Within r²SCAN, Ba2YO4 [I4/mmm] is found to have a site magnetic moment (max.) of 0.34 μ_B, a magnetization of 0.09 T, an absolute value of the spin polarization at EF of 30 % and an energy gain of the FM state over the most stable alternative spin configuration of 6 meV per magnetic atom.